Calculated properties

compound	space group	case	theory	remark	result
isolated Kr⁰–Au⁰ atom pair	-	lowest-lying state found, measured from the free-atom dissociation limit	scalar-relativistic Hartree-Fock	not checked against measurements	pair interaction energy at an interatomic distance of 1.4 Å 43.59 eV; pair interaction energy at an interatomic distance of 1.5 Å 29.11 eV; pair interaction energy at an interatomic distance of 1.6 Å 19.52 eV; pair interaction energy at an interatomic distance of 1.8 Å 8.923 eV; pair interaction energy at an interatomic distance of 2 Å 4.262 eV; pair interaction energy at an interatomic distance of 2.2 Å 2.196 eV
standard-density a-SiO2 network prepared by the bond-switch technique	-	one CO molecule, at one cell's bottleneck, in a ring of 10 Si and 10 O atoms, centred 2.5 Å from the nearest atom of the undisturbed glass, closest contact O to O 2.68 Å, at the transition state	r²SCAN+rVV10	the glass is a bond-switching model	q_Bader(molecule) -0.02 e; guest molecule bond length 1.138 Å; largest shift in position of a host atom 0.19 Å; distortion energy of the glass matrix 0.12 eV
a-SiCN:H with 39 at.% H (modeled as Si36N22C28H54)	-	reaction Si-H + H2 → Si-H + H2 of one molecule with one Si-H bond, at one Si–H bond of length 1.49 Å chosen for a low saddle-point energy, with nearest neighbours 1 H, 2 N and 1 C for the attacked atom and 1 Si for the leaving atom	transition-state theory on r²SCAN+rVV10	not checked against measurements; the glass is a bond-switching model; other bonds change too; rough, as the saddle's unstable mode wasn't resolved; no tunnelling or back reaction	log10 of the attempt frequency in s⁻¹ at 900 °C, including the zero-point energy factor 10.2
NiCl2 (bulk)	R-3m	etch reaction NiCl2(s) + 2 SMe2(g) → NiCl2(SMe2)2(g)	ωB97M-V//r²SCAN+rVV10	only r2SCAN+rVV10 has a lab check's verdict; another spin state is close in energy	overall reaction energy, normalised to the number of atoms removed 0.51 eV
Mo(110) with 0.9 F per nm² on its terrace	-	etch step *MoOF + *F → MoOF2(g) (the Mo is an adatom, and takes F from the terrace), 1.12 nm² cell	r²SCAN+rVV10	-	ΔE_ZPE for the activation barrier -0.02 eV
Si-I	-	Nb interstitial defect (Nb_i), energetically preferred configuration in each charge state	r²SCAN	-	one third of the trace of the isotropic elastic dipole tensor, Tr(P)/3, in the -1 charge state with the Fermi energy at the valence-band edge (positive if the defect expands the lattice) 2.9 eV
bare ruthenium (0001) substrate	-	band of the C-H stretch of CH2 bonded to C and three Ru (the higher in wavenumber of 2 such; one mode per cell) at the reacting site before the step Et* + H* → C2H6 (earlier: C2H6 dissociates at a bond to H), cell area 1.0 nm²	GGA-PBEsol	-	d_avg of the bonds involved in the stretching mode 1.187 Å
amorphous SiO2 sandwiched between TiN(001) electrodes with 1.7 additional O atoms/nm²	-	Ti atom (bonded to 5 N at 2.01 to 2.15 Å; 3.0 Å from the defect's centre; in the electrode's outer plane) at C on O's site (2.7 Å into the amorphous SiO2 from the electrode's outer plane) in a stack	r²SCAN	one small model of the interface; atoms move off their sites	ground-state net Bader charge on the titanium atom 1.87 e